DFT results

compound; symmetry; system; functional; integrated spin magnetization in the atom's Voronoi volume [electrons]
diamond cubic Si; Fd-3m; Al on Si's site next to In on Si's site, charge -1, spin 1/2, about C3v symmetry, nucleus: Si with 4 Si at 2.34 to 2.36 Å, 6.17 Å from the atom with the most spin, mean of 3 alike; PBEsol on HSE06 geometries; 0.027